DFT results

With BEEF-vdW, we obtain for the (101) surface of RhPt2Zn3 (space group P4/mmm) (11.4 Å film) a density of states within about 0.2 eV of the Fermi level of 0.393 states/eV per atom. Calculations on a (11-20) film of BaAuSn (about 12 Å thick) with DFT-HSE06 yield a density of states within about 0.2 eV of the Fermi level of 0.419 states/eV per atom. With DFT-r2SCAN, we obtain for the (100) surface of Pd2SnP (space group Pnma) (13.8 Å film) a density of states within about 0.2 eV of the Fermi level of 0.389 states/eV per atom. With BEEF-vdW, we obtain for the (10-10) facet of CuIn (space group P6/mmm, No. 191) (10.7 Å thick layer) (remark: doubtful) a density of states within about 0.2 eV of the Fermi level of 0.432 states/eV per atom. Calculations on the (101) facet of IrO2 (space group P42/mnm, No. 136) (10.3 Å thick layer) with DFT-HSE06 yield a density of states within about 0.2 eV of the Fermi level of 0.352 states/eV per atom. With r2SCAN+D3(BJ), we obtain for AuCu2Sn4 (space group R-3m) a density of states within about 0.2 eV of the Fermi level of 0.372 states/eV per atom. With DFT-HSE06, we obtain for the (11-20) surface of SrAuAg (space group P-6m2) (11.8 Å film) (remark: doubtful) a density of states within about 0.2 eV of the Fermi level of 0.224 states/eV per atom. With DFT-r2SCAN, we obtain for the (10-10) facet of ZrRhAs (space group P-62m, No. 189) (11.5 Å thick layer) (remark: doubtful: the cell's symmetry or starting geometry may have kept it from a lower structure) a density of states within about 0.2 eV of the Fermi level of 0.613 states/eV per atom. With DFT-HSE06, we obtain for the (001) facet of HfZrCuSi4 (space group Cmcm, No. 63) (9.1 Å thick layer) a density of states within about 0.2 eV of the Fermi level of 0.345 states/eV per atom. With DFT-PBEsol, we obtain for the (010) facet of Ba2PtSi (space group Amm2, No. 38) (10.1 Å thick layer) a density of states within about 0.2 eV of the Fermi level of 0.813 states/eV per atom. Calculations on Ti6RhCu (space group I4/mmm, No. 139) with BEEF-vdW yield a density of states within about 0.2 eV of the Fermi level of 0.981 states/eV per atom. Calculations on the (110) facet of AgBi2F8 (space group C2/m, No. 12) (3.5 Å thick layer) with DFT-HSE06 yield a density of states within about 0.2 eV of the Fermi level of 0.347 states/eV per atom. Calculations on the (110) facet of Heusler TiRu2Si (18.9 Å thick layer) with DFT-PBEsol yield a density of states within about 0.2 eV of the Fermi level of 0.251 states/eV per atom. With TM, we obtain for the (10-10) facet of YPtNi (space group P-62m, No. 189) (17.6 Å thick layer) a density of states within about 0.2 eV of the Fermi level of 0.660 states/eV per atom. With DFT-PBEsol, we obtain for the (110) facet of ZrRuNiIn (space group F-43m, No. 216) (9.0 Å thick layer) a density of states within about 0.2 eV of the Fermi level of 0.614 states/eV per atom. With r2SCAN+rVV10, we obtain for the (101) facet of BiTeS2O (space group P4/nmm, No. 129) (11.3 Å thick layer) (remark: doubtful) a density of states within about 0.2 eV of the Fermi level of 0.212 states/eV per atom.